When the (112̄0) face of Ti₄CrFe₂Ni (space group R3m) (10.6 Å film) is calculated with r2SCAN+rVV10 (remark: doubtful), the near-Fermi-level density of states (DOS, window half-width ≈ 0.2 eV) is 0.963 states/eV per atom. We ran GGA-PBE on MgAl4 (space group P-1) and found that its near-Fermi-level density of states (DOS, window half-width ≈ 0.2 eV) is 0.380 states/eV per atom. We ran GGA-PBE on the (010) face of HfMoSi (space group Pnma) (6.9 Å film) and found that its near-Fermi-level density of states (DOS, window half-width ≈ 0.2 eV) is 0.573 states/eV per atom. We ran RPBE on bcc chromium (remark: doubtful) and found that its near-Fermi-level density of states (DOS, window half-width ≈ 0.2 eV) is 0.700 states/eV per atom and its Fermi velocity averaged over the Fermi surface is 5.146 10⁵ m/s. When the (100) face of TaNbAsP (space group Imm2) (10.1 Å film) is calculated with GGA-PBEsol, the near-Fermi-level density of states (DOS, window half-width ≈ 0.2 eV) is 0.497 states/eV per atom. We ran PW91 on a thin film exposing the (010) face of BaScGeSi (about 8 Å thick (on the ordered crystal's own axes)) and found that its near-Fermi-level density of states (DOS, window half-width ≈ 0.2 eV) is 0.952 states/eV per atom. When the (112̄0) face of NiCu (space group P6̄m2) (7.4 Å film) is calculated with GGA-PBE, the near-Fermi-level density of states (DOS, window half-width ≈ 0.2 eV) is 1.248 states/eV per atom. We ran GGA-PBE on the (112̄0) face of MnFeNi (space group P3m1) (4.9 Å film) (remark: doubtful) and found that its near-Fermi-level density of states (DOS, window half-width ≈ 0.2 eV) is 1.693 states/eV per atom. When the (101̄0) face of TiWGe (space group P6̄2m) (18.2 Å film) is calculated with GGA-PBE, the near-Fermi-level density of states (DOS, window half-width ≈ 0.2 eV) is 0.784 states/eV per atom. We ran optB88-vdW on a (010) film of CoFe (about 10 Å thick ({110} on the underlying cubic axes)) and found that its near-Fermi-level density of states (DOS, window half-width ≈ 0.2 eV) is 0.984 states/eV per atom, its DOS spin polarization near EF is -65.45 % and its largest atomic spin magnetic moment is 2.742 μB. When the (112̄0) face of CuZn (space group R3̄m) (5.2 Å film) is calculated with LDA, the near-Fermi-level density of states (DOS, window half-width ≈ 0.2 eV) is 0.336 states/eV per atom. We ran r²SCAN on the (001) face of TiGeSi (space group C2/c) (10.8 Å film) and found that its near-Fermi-level density of states (DOS, window half-width ≈ 0.2 eV) is 0.576 states/eV per atom.